Compound, Space group, System, Method, Atomic volume [Å^3/atom]
Hg₂PoTe, P4/mmm, -, HSE06 hybrid DFT, 29
Sc₂PdSi₂, C2/m, "ε_[001] = +1.2%, uniaxial", r2SCAN meta-GGA, 17
indium monoselenide, P4₁2₁2, -, HSE06 hybrid DFT, 37
stannite BeCu₂SnSe₄, I-42m, -, DFT (PBEsol), 21